Au in Fm-3m, Si diffusion via vacancies, substitutional on the Au site, paired with V_Au by RPBE on r2SCAN geometries (remark: not checked against measurements; too small to resolve in some methods) -> migration barrier (in all three dimensions) 0.06 eV
fluorite CaF₂, interstitial He (Heᵢ) diffusion, path: the lowest for long-range travel, charge 0 by GGA-PBEsol (remark: not checked against measurements) -> migration barrier 1.44 eV, migration volume (positive if pressure raises the barrier) 6.7 Å³, slope of the migration barrier with tensile biaxial strain in the (001) plane (minimum over orientations) -56 meV/%, slope of the migration barrier with tensile biaxial strain in the (001) plane (maximum over orientations) -50 meV/%, slope of the migration barrier with tensile strain under uniaxial stress along [110] (minimum over orientations) -25 meV/%, slope of the migration barrier with tensile strain under uniaxial stress along [110] (maximum over orientations) -2 meV/%
TaSi₂ in P6₂22, interstitial Sb (Sbᵢ) diffusion by optB86b-vdW on r2SCAN geometries (remark: not checked against measurements) -> migration barrier (along [001]) 2.38 eV, migration barrier (in all three dimensions) 2.85 eV, solution energy at the highest saddle (against bulk Sb) 8.01 eV
zinc-blende InP in F-43m, Hf migration by the interstitial mechanism, path: the lowest for long-range travel, charge +2 by GGA-PBEsol -> migration barrier 1.20 eV
Re in P63/mmc, Rh migration by the vacancy mechanism, on Re's site, paired with a vacancy of Re by RPBE on r2SCAN geometries (remark: not checked against measurements) -> migration barrier (in all three dimensions) 1.92 eV, top of the highest hop in which the guest moves (above the lowest guest-vacancy pair) 1.92 eV, solute-vacancy binding energy (positive if they attract) 0.06 eV
cubic Sc2O3 in Ia-3, Zr migration by the vacancy mechanism, path: the lowest for long-range travel, on Sc's site, paired with a vacancy of Sc, charge -2 by GGA-PBEsol (remark: not checked against measurements) -> migration barrier 2.80 eV
Ni2Al3 in P-3m1, Na migration by the vacancy mechanism, on Al's site, paired with a vacancy of Al by PBEsol on r2SCAN geometries (remark: not checked against measurements; an upper bound; activation energies built on it missed their lab check) -> migration barrier (within the (001) plane) 1.99 eV, upper bound on the migration barrier (in all three dimensions) 2.35 eV, top of the highest hop in which the guest moves (above the lowest guest-vacancy pair) 1.63 eV
zircon-type HfSiO₄, interstitial Ru (Ruᵢ) diffusion, path: the lowest for long-range travel along one line, charge +1 by HSE (remark: a change of spin could lower the barrier; not checked against measurements) -> migration barrier 1.38 eV, migration volume (positive if pressure raises the barrier) 2.1 Å³
ZrC in Fm-3m, interstitial Mo (Moᵢ) diffusion by HSE06 on r2SCAN geometries (remark: not checked against measurements; a hybrid on so coarse a k-mesh is unreliable in a metal) -> migration barrier (in all three dimensions) 1.35 eV
diffusion of the interstitial O along the coherent interface of C54 TiSi2(001) with O-terminated α-quartz SiO2(0001), 1:1 commensurate surface cells, twist angle 0.1°, in-plane strains of -2.9% and -3.4% in SiO₂, axes chosen so that a < b < c by RPBE (remark: the same calculation in r2SCAN missed its lab check; an idealized interface) -> migration barrier (along [110]) 1.65 eV, migration barrier (in the plane, perpendicular to [110]) 1.65 eV, migration barrier in the easiest direction minus the bulk's 1.30 eV, migration barrier in the easiest direction minus the bulk's, plus the segregation energy -1.43 eV
HfN in Fm-3m, Fe diffusion via vacancies, substitutional on the N site, paired with V_N by PBEsol on r2SCAN geometries (remark: not checked against measurements; activation energies built on it missed their lab check) -> migration barrier (in all three dimensions) 2.71 eV, top of the highest hop in which the guest moves (above the lowest guest-vacancy pair) 2.33 eV
HfC in Fm-3m, Re diffusion via vacancies, substitutional on the Hf site, paired with V_Hf by optB86b-vdW on r2SCAN geometries (remark: not checked against measurements; a lower path may be missing; activation energies built on it missed their lab check) -> migration barrier (in all three dimensions) 5.24 eV, top of the highest hop in which the guest moves (above the lowest guest-vacancy pair) 5.14 eV
diffusion of the pair of substitutional Cl and a vacancy on Al sites along the Σ3 (112)[1-10] symmetric tilt grain boundary in CsCl-type RhAl by r²SCAN (remark: not checked against measurements) -> migration barrier (along [1-10]) 2.87 eV, migration barrier (along [11-1]) 3.57 eV, migration barrier in the easiest direction minus the bulk's 0.58 eV, migration barrier in the easiest direction minus the bulk's, plus the segregation energy -0.70 eV
ZrSi2 in Cmcm, Y migration by the vacancy mechanism, on Zr's site, paired with a vacancy of Zr, axes c < a < b by r²SCAN (remark: not checked against measurements; activation energies built on it missed their lab check) -> migration barrier (within the (010) plane) 4.95 eV, upper bound on the migration barrier (in all three dimensions) 5.61 eV, top of the highest hop in which the guest moves (above the lowest guest-vacancy pair) 4.95 eV
TiN in Fm-3m, interstitial Cr (Crᵢ) diffusion by r²SCAN (remark: not checked against measurements) -> migration barrier (in all three dimensions) 0.62 eV, solution energy at the highest saddle (against bulk Cr) 8.57 eV
Ru₂Al₃ in I4/mmm, Ni diffusion via vacancies, substitutional on the Ru site, paired with V_Ru by PBEsol on r2SCAN geometries (remark: not checked against measurements; an upper bound; activation energies built on it missed their lab check) -> migration barrier (within the (001) plane) 3.29 eV, upper bound on the migration barrier (in all three dimensions) 6.07 eV, top of the highest hop in which the guest moves (above the lowest guest-vacancy pair) 2.62 eV